Simulation summary

At the HISS level, the Os_Hf defect in monoclinic HfO2 (space group P2_1/c, no. 14) (spin-polarized, total moment 3 μB at charge state +1 and 2 μB at charge state 0) (remark: the host also self-traps holes; such values missed their lab check) shows an emission bandwidth at 0 K for hole capture by a center of charge 0 of 0.53 eV.
According to HISS, the Ag_Si defect in 4H-SiC (Si(h) site, total magnetization 3 μ_B (q = 0) and 2 μ_B (q = -1)) (remark: the spin is unsure; such values missed their lab check) has an emission linewidth at 0 K for electron capture by the 0 charge state of 0.34 eV and an emission bandwidth at 0 K for hole capture by a center of charge -1 of 0.34 eV.
At the DD-r²SCAN level, the Ca_i defect in diamond cubic Si (space group Fd-3m, no. 227) (spin-polarized, total moment 0 μB at charge state +2 and 1 μB at charge state +1) (remark: such values missed their lab check) shows an emission linewidth at 0 K for electron capture by the +2 charge state of 0.06 eV and an emission bandwidth at 0 K for hole capture by a center of charge +1 of 0.07 eV.
At the r2SCAN level, the N_i defect in low quartz (SiO2) (spin-polarized, total moment 1 μB at charge state 0 and 0 μB at charge state -1) (remark: such values missed their lab check) shows an emission bandwidth at 0 K for hole capture by a center of charge -1 of 0.59 eV.
According to HISS, C on Si's site next to interstitial H in beta-Si3N4 (space group P63/m) (net spin 1 μB at charge 0 and 0 μB at charge -1, in a metastable form at charge -1) (remark: one charge is never the lowest (negative U); it has rearranged away from the named sites; such values missed their lab check) has an emission linewidth at 0 K for electron capture by the 0 charge state of 0.56 eV and an emission bandwidth at 0 K for hole capture by a center of charge -1 of 0.92 eV.